Simulation summary

crystal  case  functional  remark  isotropic ²⁹Si hyperfine parameter A<sub>iso</sub> [MHz]  anisotropic ²⁹Si hyperfine constant b (A∥ = a + 2b) [MHz]
4H-CSi  complex of hydrogen at an interstitial site and substitutional gallium on the silicon site (H<sub>i</sub>–Ga<sub>Si</sub>), 4H polytype, charge -1, spin 1/2, on the quasi-cubic site of Si, about Cs symmetry, nucleus: Si with 4 C at 1.88 to 1.89 Å, 3.97 Å from the atom with the most spin  hybrid DFT (HSE06)  this charge is never the stable one; the isotropic part lacks core polarization  -29.3  -3.21
Si  bismuth–vacancy pair (E center) (V<sub>Si</sub>–Bi<sub>Si</sub>), charge 0, spin 1/2, about Cs symmetry, nucleus: Si with 4 Si at 2.36 Å, 3.83 Å from the atom with the most spin, mean of 2 alike  PBEsol on HSE06 geometries  the ground state is unsure; may be spin-contaminated; the isotropic part lacks core polarization  -13.2  -3.23